Calculated properties

PBEsol gives a (101)-oriented NbIr surface [P4/mmm] (9.1 Å film) (remark: doubtful: the cells may differ in a second way, such as a distortion that only some of them made, so their differences needn't come from the stated change) a specific surface energy of 2.62 J m-2.

r²SCAN predicts that Mn2Ir9Rh [P4/mmm] has a density of states N(E) averaged over approximately EF ± 0.4 eV of 0.994 states/eV per atom, a spin polarization near EF of 24.42 % and a highest spin magnetic moment among all atomic sites of 3.419 Bohr magnetons.

r2SCAN+rVV10+SOC predicts that the (110) surface of NbPt2 [I4/mmm] (4.8 Å film) (remark: doubtful: it includes the strain energy of another functional's geometry) has a specific surface energy of 2.11 J m-2.

HSE06 predicts that potassium tin tribromide [Cmcm] has a me* of 0.48 m_e.